DFT results

According to DD-r²SCANH, RbAsTe2 [R3m] has a computed E_gap of 1.13 eV. According to hybrid DFT (HSE06), BiSbTe3 [P2_1/m] has a computed E_gap of 0.81 eV.